First-principles data

According to PBEsol + non-self-consistent spin-orbit coupling on rescaled r2SCAN geometries, a freestanding nanowire (growth direction [100], diameter 1.49 nm) of Al-Hf compound Al₃Hf [I4/mmm] (D0₂₂ structure, 40 atoms per repeat, Al₃₀Hf₁₀) (remark: partly reconstructed from the ideal cut; functionals differ widely on its moments; run without spin, though it may be magnetic) has a g(E_F), electronic density of states per atom at the Fermi level of 0.658 states/(eV atom). According to r2SCAN on PBEsol geometries, molybdenum atoms randomly occupying scandium lattice sites in scandium trialuminide [Pm3̄m] (2.9 defects per 100 lattice sites, i.e. 12% of the Sc sublattice) has a g(E_F), electronic density of states per atom at the Fermi level of 0.32 states/(eV atom).